First-principles data

## dried amorphous SiO2, with strained, exposed Si and 1.4 free OH per nm², C atom (bonded to 2 H, C and S) of intact adsorbed BuSH, coverage 0.69 per nm²
r²SCAN+rVV10 results
remark: one small patch, and a learned potential made the glass; the surface is metastable, as it has a lower form
C–H bond length: 1.09 angstrom
interatomic distance between bonded C atoms: 1.52 angstrom
C–S bond length: 1.83 angstrom
z − z(top heavy atom of the adsorbate-free surface): 0.6 angstrom